Simulation summary

With MACE-MPA-0 (machine-learned potential), we obtain for InGa2AlP4 (space group P-42m, No. 111) (remark: without LO-TO splitting) a top zone-centre optical mode of 396 cm⁻¹.
Calculations on Mg2LaTaO6 (space group C2/m, No. 12) with DSH yield a computed band gap of 5.9 eV.